formula & functional & remark & 0 K thermochemical threshold energy [eV] \\
\hline
gas-phase ion-pair formation e⁻ + MoCpH(CO)2 → MoCp(CO)2⁺ + H⁻ + e⁻ & ωB97M-V//ωB97X-D3(BJ) & not checked against measurements; a ground state's spin is unsure & 8.74 \\